Computed values

1. PdAuSn (110) (I4mm), 7.5 Å slab: DFT (LDA) (remark: doubtful: it includes the strain energy of another functional's geometry) surface energy per unit area 0.82 J/m2